First-principles data

InSiS3 (space group P-31m), (0001)-oriented surface, outermost layer 3 S, subsurface Si, from the bulk band edges; r2SCAN+rVV10; ionisation energy: 6.38 eV
Sc3RhGa3Ge2 (space group P-62m), (0001)-oriented surface, outermost layer Sc3Rh, subsurface Ga3Ge2 and, on the other side, outermost layer Ga3Ge2, subsurface Sc3Rh; DFT-r2SCAN; γ_avg: 1.96 J/m2; directionally averaged mean tensile surface stress f: 1.6 N/m
terbium orthoferrite (space group Pnma), (001)-oriented surface, outermost layer 2 O, subsurface O, from the bulk band edges; r2SCAN+U (remark: 4f levels left out); conduction band minimum below the vacuum level: 3.26 eV
rock-salt strontium selenide (space group Fm-3m), (210)-oriented surface, outermost layer SrSe, subsurface SrSe, from the bulk band edges; DFT-HSE06; ionisation energy: 5.10 eV
2H-tungsten disulfide (space group P6_3/mmc), carbon–rhenium defect pair (C_S–Re_W); DFT-HSE06 (remark: the donor level of Re_W is probably too deep); Eb (p-type limit, EF = Ev, isolated defects minus complex): 0.20 eV; Eb (EF = Ev + Eg/2, isolated defects minus complex): 0.73 eV; Eb (n-type limit, EF = Ec, isolated defects minus complex): 0.76 eV; Eb (neutral defects, isolated defects minus complex): 1.26 eV
KSn2Cl5 (space group I4/mcm), (001)-oriented surface, outermost layer half a layer of K, subsurface 2 Cl, from the bulk band edges; DFT-HSE06; conduction band minimum below the vacuum level: 2.00 eV
Ho3FeB7 (space group Cmcm), (100)-oriented surface, outermost layer Ho3FeB7, subsurface Ho3FeB7; DFT-r2SCAN; change in distance of the outermost Ho atoms from the slab midplane on relaxation: 0.18 Å; change in distance of the outermost Fe atoms from the slab midplane on relaxation: -0.07 Å
Ag2ZnIn2S5 (space group Cm), silver on the zinc site; r2SCAN with HSE06 band edges; number of singly occupied orbitals in the 0 charge state: 1; number of singly occupied orbitals in the -1 charge state: 0.00
fluorite calcium fluoride, oxygen–oxygen defect pair (O_F–O_F); DFT-r2SCAN; lowest energy found relative to the nearest-neighbour configuration for defects 3.85 Å apart in charge state -2: -0.15 eV; lowest energy found relative to the nearest-neighbour configuration for defects 4.71 Å apart in charge state -2: -0.31 eV
CuGaTeS (space group I2_12_12_1), (110)-oriented surface, outermost layer CuGaTe2, subsurface CuGaS2, from the bulk band edges; DFT-HSE06; conduction band minimum below the vacuum level: 4.13 eV
AcH2At (space group P-3m1); DFT-HSE06; calculated bandgap in the monolayer limit: 3.35 eV
TaNb2Ir (space group P42/mmc), (001) surface, ending in half a plane of Ta over Nb2Ir; DFT-r2SCAN; tensile surface stress τ averaged over in-plane directions: 3.0 N/m
Mg3Te2Se (space group Cc), N on Te's site, site 4a at 0.39 0.25 0.64; r2SCAN+rVV10 with HSE06 band edges (remark: further charges may be stable); transition level ε(-1/0) measured from the VBM: 0.81 eV; transition level ε(-1/0) measured down from the CBM: 2.39 eV
Nd3Si2S8Br (space group C2/c), (110) surface, ending in half a plane of Br over Nd; DFT-r2SCAN; change in distance of the outermost Br atoms from the slab midplane on relaxation: 0.44 Å
Cr2ZrTaO8 (space group Cmmm), (100) surface, ending in 2 O over Cr2ZrTaO4; DFT-r2SCAN; specific surface energy: 1.16 J/m2
SrRu2O6 (space group P-31m), neutral Sr vacancy, Sr-rich; DFT-r2SCAN; E_f: 9.64 eV
zinc-blende mercury sulfide, (110)-oriented surface, outermost layer half a layer of HgS, subsurface HgS; r2SCAN+rVV10; specific surface energy: 0.42 J/m2
AlMoO4 (space group Cmmm), (311)-oriented surface, outermost layer O, subsurface O and AlMo, from the bulk band edges; DFT-HSE06; ionisation energy: 7.49 eV
disilicon dinitride oxide, silver diffusing interstitially, orthorhombic, q=0, unpaired electrons: 1; DFT-r2SCAN (remark: this method missed its lab check); [0 0 1] migration barrier: 0.48 eV
T-yttrium tantalate (space group I4_1/a), oxygen vacancy; r2SCAN with HSE06 band edges (remark: further charges may be stable); transition level ε(+1/+2) measured from the VBM: 3.45 eV; transition level ε(+1/+2) measured down from the CBM: 2.60 eV; transition level ε(0/+1) measured from the VBM: 4.03 eV; transition level ε(0/+1) measured down from the CBM: 2.03 eV
Sr4PdTl3 (space group P4/mmm), Pd_Tl–Tl_Pd double antisite, charge: 0; DFT-r2SCAN; antisite pair formation energy (nearby sites): 0.45 eV
zinc-blende SiGe (space group F-43m), C on Si's site next to interstitial H, an ordered alloy; DFT-r2SCAN (remark: C_Si–H_i(-1) can rearrange into a lower defect; C_Si–H_i can rearrange into a lower defect; C_Si(0) can rearrange into a lower defect); Eb ((C_Si-H_i)^{-1} from C_Si^{0} + H_i^{-1}, isolated defects minus complex): 0.82 eV
Sc3Ga5O12 (space group Ia-3d), N on O's site, in the growth that favours it most; r2SCAN with HSE06 band edges (remark: further charges may be stable); defect formation energy ΔHD,q (q = +3, EF = EV): -2.12 eV; defect formation energy ΔHD,q (q = +2, EF = EV): -1.06 eV; defect formation energy ΔHD,q (q = +1, EF = EV): 0.61 eV; defect formation energy ΔHD,q (q = 0, EF = EV): 2.79 eV; defect formation energy ΔHD,q (q = -1, EF = EV): 4.93 eV
Mg3TeSe2 (space group Cc), neutral magnesium vacancy, lattice site 4a (0.03 0.41 0.02), μ_Mg at the Mg-rich limit; r2SCAN+rVV10; ΔM_tot: 0.0 Bohr magnetons
perovskite zinc metagermanate (space group Pnma), Ge_Zn–Zn_Ge double antisite, charge: 0; DFT-r2SCAN; antisite pair formation energy (nearby sites): 1.17 eV
boron subphosphide (space group R-3m), B_P–P_B double antisite, charge: 0; DFT-r2SCAN; antisite pair formation energy (nearby sites): 2.51 eV
Er3CuSnS7 (space group P6_3), fluorine at the sulfur position, Wyckoff site 6c, atomic coordinates 0.12, 0.26, 0.59; r2SCAN with HSE06 band edges; number of singly occupied orbitals in the +1 charge state: 0.00; number of singly occupied orbitals in the 0 charge state: 1; number of singly occupied orbitals in the -1 charge state: 0.00
potassium lead hexanitronickelate(II) (space group Fm-3), (110)-oriented surface, outermost layer O, subsurface 2 O, 2 N, O and 2 O; r2SCAN+U; change in distance of the outermost O atoms from the slab midplane on relaxation: -0.05 Å
Ce5C6Br3 (space group C2/m), (31-4)-oriented surface, outermost layer 2 Ce, subsurface CeC6Br3; DFT-r2SCAN; change in distance of the outermost Ce atoms from the slab midplane on relaxation: -0.07 Å
α-silver(II) fluoride, (001)-oriented surface, outermost layer F, subsurface Ag; DFT-r2SCAN; specific surface energy: 0.24 J/m2
Ba2CaSeO6 (space group Fm-3m), (110) surface, ending in 2 O over Ba2CaSeO2, from the bulk band edges; DFT-r2SCAN; conduction band minimum below the vacuum level: 2.83 eV
α-gallium nitride, beryllium–tin defect pair (Be_Ga–Sn_Ga); DFT-HSE06; Eb (p-type limit, EF = Ev, isolated defects minus complex): 0.15 eV; Eb (EF = Ev + Eg/2, isolated defects minus complex): 0.56 eV; Eb (n-type limit, EF = Ec, isolated defects minus complex): 0.56 eV; Eb (neutral defects, isolated defects minus complex): 3.35 eV